| Formula | Space group | Case | Functional | WF [eV] | measured |
|---|---|---|---|---|---|
| TaReB(2 0 1) surface | Pmma, orthorhombic | - | r²SCAN | 4.75 | - |
| WRuP(2 1 0) surface | Pnma, orthorhombic | - | r²SCAN | 4.60 | - |
| CaCuP(10-12) surface | P6_3/mmc, hexagonal | - | r2SCAN+rVV10 | 3.23 | - |
| dititanium carbide (Ti2C) | R-3m, rhombohedral | (10-14) face | r²SCAN | 3.85 | - |
| KLa2Sc2Ru2As2O5(1 0 3) surface | I4/mmm, tetragonal | - | r²SCAN | 2.70 | - |
| CaNiCuP2(1 1 2) surface | I-4m2, tetragonal | spin polarization neglected | r²SCAN | 3.93 | - |
| ordered TiSe0.5S1.5(0 0 1) surface | C2/m, monoclinic | - | r2SCAN+rVV10 | 5.80 | - |
| V3B7(41-52) surface | P6/m, hexagonal | - | r²SCAN | 4.53 | - |
| V3W | Pm-3n | (211) surface | r²SCAN | 4.31 | - |
| Mo6IrGe(2 1 0) surface | Pm-3, cubic | - | r²SCAN | 4.51 | - |
| Tc5BeSi2 | I4/mcm | (411) surface | r²SCAN | 4.59 | - |
| Sc5Si2S3 | C2/m | (010) surface | r²SCAN | 3.71 | - |
| C49-titanium disilicide(1 5 0) surface | - | - | r2SCAN+rVV10 | 4.51 | TiSi2 (Fddd): work function 3.95 eV |
| AgCd3 | Fm-3m | (110) surface | r²SCAN | 4.27 | - |
| YCo2Si2(1 0 3) surface | I4/mmm, tetragonal | spin polarization neglected | GGA-PBEsol | 4.20 | - |
| TiIr3O8(0 1 0) surface | Immm, orthorhombic | - | r²SCAN | 6.05 | - |